DFT results

Al1 Ga3 P4 (I-42m) (carriers: electrons) was studied in PBEsol, with HSE06's band energies, where its relative contribution of acoustic phonons to the resistivity for conduction electrons, to the nearest 5 per cent equals 25 % and its HSE06 electron DOS effective mass equals 1.32 m₀.